CCSD(T)//PBE0-D3(BJ) run on gas-phase reaction AlBr2Cl → AlBrCl + Br (remark: not checked against measurements) finished: molar enthalpy of reaction at 298 K = 411.2 kJ/mol